DFT results

TlAgZn7Be7S16 [No. 8]
functional: r²SCANh
calculated bandgap energy: 1.55 eV

HoNi2B2 (holmium nickel boride) [No. 15], (11-1) face
functional: RPBE
RPBE ΔE_ads(*O): -1.31 eV
RPBE ΔE_ads(*C): 1.84 eV
DFT-RPBE ΔΔE_ads(C − O): 3.15 eV

W8Fe2Al intermetallic [No. 65]
functional: DFT-r2SCAN
ΔE_f: 0.01 eV/atom

CsW2O6 (cesium tungsten oxide) [No. 160]
functional: DFT-r2SCAN
density ρ: 7.17 g/cc
E_compound − E_competing phases: 24 meV per atom
cohesive energy E_c: 6.09 eV/atom
Fermi-level density of states: 0.18 per eV per atom

Ti3Fe9Al4 intermetallic [No. 123]
functional: DFT-r2SCAN
density ρ: 6.05 g/cc
E_compound − E_competing phases: 60 meV per atom
cohesive energy E_c: 4.62 eV/atom
Fermi-level density of states: 0.72 per eV per atom

Mg2CdF6 (magnesium cadmium fluoride) [No. 60], (310) face
functional: r²SCAN+rVV10
surface energy γ: 0.85 J/m2

Mg3VO4 (magnesium vanadium oxide) [No. 65]
functional: r²SCAN+U
K_0: 172 GPa

LiCu3AlSbO6 [C2]
functional: DFT-HSE06
calculated E_g^dir: 2.49 eV
calculated band-gap energy (incl. SOC): 2.49 eV